r2SCAN+SOC gives the (001) surface of Ta5Mo2 in C2/m (14.3 Å film) an average DOS within approximately ±0.2 eV of the Fermi level of 0.814 states/eV per atom. optPBE-vdW gives TaWMoSe6 in Cm an average DOS within approximately ±0.4 eV of the Fermi level of 0.376 states/eV per atom.